DFT results

Formula	Space group	Method	PDOS(E_F) of rhodium 4d orbitals per eV per atom of Rh
orthorhombic Mg5Rh3	Cmmm	r²SCAN	0.21